{"formula": "Pd3Se2", "sg": "Cmcm", "xc": "r2SCAN+SOC", "average DOS within approximately ±0.2 eV of the Fermi level [states/eV per atom]": 0.591}
{"formula": "Mg3MoN4", "sg": "C2/m", "case": "neutral Mg vacancy (site 2 of 2), 48-atom cell", "xc": "r2SCAN+D3(BJ)-ATM", "remark": "doubtful: the moment doesn't fit the electron count, so bands are partly filled on this k-mesh", "net magnetic moment of the simulation cell (spin only) [Bohr magnetons]": 1.814, "max. atomic spin moment ms [Bohr magnetons]": 0.343}
{"formula": "Ti5Al2N3", "sg": "R-3m", "case": "neutral titanium-site vacancy (site 1 of 3), 40-atom cell", "xc": "r2SCAN", "average DOS within approximately ±0.4 eV of the Fermi level [states/eV per atom]": 0.429}
{"formula": "Cs3AgF4", "sg": "Immm", "case": "neutral cesium-site vacancy (8-fold site), 32-atom cell", "xc": "r2SCAN+D3(BJ)-ATM", "net magnetic moment of the simulation cell (spin only) [Bohr magnetons]": 1, "max. atomic spin moment ms [Bohr magnetons]": 0.294}
{"formula": "ordered Hf0.25Zr0.75P", "sg": "Pm-3m", "case": "neutral zirconium-site vacancy, 32-atom cell", "xc": "HSE06", "average DOS within approximately ±0.4 eV of the Fermi level [states/eV per atom]": 0.372}
{"formula": "Li2ThTl2S4", "sg": "C2/m", "xc": "r2SCAN", "calculated largest energy gap near the Fermi level [eV]": 2.326, "calculated energy of the lowest unoccupied state relative to the highest occupied state [eV]": 2.326}
{"formula": "ZrMo3S5Te3", "sg": "P3m1", "case": "neutral tellurium-on-sulfur antisite defect (site 2 of 5), 36-atom cell, from the pure elements", "xc": "r2SCAN+D3(BJ)", "formation energy [eV]": 0.79}
{"formula": "ordered Ge0.5Si0.5O2(001)", "sg": "P-421m", "case": "11.2 Å film", "xc": "PBE0@PBE", "E_vac − E_VBM [eV]": 8.13}
{"formula": "CuGa2AsTe2", "case": "thin film exposing the (100) face, about 10 Å thick (on the ordered crystal's own axes), with P for the outermost As", "xc": "r2SCAN", "electron affinity χ [eV]": 4.04}
{"formula": "Sn3Se3S", "case": "neutral tin-site vacancy (next to 1 S and 3 Se) in a sheet, 28-atom cell", "xc": "HSE06", "calculated largest energy gap near the Fermi level [eV]": 0.776, "calculated energy of the lowest unoccupied state relative to the highest occupied state [eV]": 0.776}
{"formula": "Mg3Rh3In", "sg": "R-3m", "case": "Cu substituting for Rh, 1 in 12", "xc": "PBEsol", "substitutional energy [eV]": 0.81}
{"formula": "wolframite-type MgMoO4", "sg": "P2/c", "case": "Zr substituting for Mo, 25% Zr", "xc": "r2SCAN+D3(BJ)-ATM", "calculated energy of the lowest unoccupied state relative to the highest occupied state [eV]": 0.552}